revTPSS gives Mn3Fe2Pd in P3m1 (on the lattice of Mn3Fe2Ni) (remark: doubtful: a control may not isolate what it is meant to, or may not be quite as described) a mean density of states in a window of roughly ±0.2 eV centred on E_F of 1.444 states/eV per atom, a spin polarization near E_F of 8.06 % and a largest atomic spin magnetic moment of 2.913 Bohr magnetons. r²SCAN+rVV10 gives tetragonal In5RuHf in #123 an average volume per atom of 21.2 Å^3/atom. r2SCAN meta-GGA gives rhombohedral ordered Hg0.8Cd0.2S0.6Se0.4 in #160 a mean density of states in a window of roughly ±0.2 eV centred on E_F of 0.374 states/eV per atom. BEEF-vdW gives orthorhombic BiIn3Ag2 in #42 a mean density of states in a window of roughly ±0.2 eV centred on E_F of 0.471 states/eV per atom.